Compound; System; Method; Remark; Result
Q³ α-cristobalite SiO2(101) surface (4.9 SiOH nm⁻²); "band of the twist of CH2 bonded to C and Si (mixed with the rock of CH3 bonded to C; the higher in wavenumber of 2 such; one mode per cell) at the reacting site after the step O-H* + Si(nPr)Cl3 → O-Si(nPr)Cl2* + HCl, lateral cell size 1.6 nm²"; rev-vdW-DF2; "not checked against measurements; the product may have lower forms"; IR band intensity per simulation cell (electric field along the surface normal) 0.3 km/mol
Ge-topped Si(001)-2×1 surface, otherwise H-passivated; band of the symmetric Si-H stretch of SiH2 bonded to two Ge (one mode per cell) at the reacting site before the step SiH2* → Si* + H2(g) (bridging the two atoms of one dimer (Ge and Ge)), lateral cell size 2.4 nm²; DFT-PBEsol; "not checked against measurements; rough, from few k-points"; IR band intensity per simulation cell (sum over both field directions parallel to the surface) 0.0 km/mol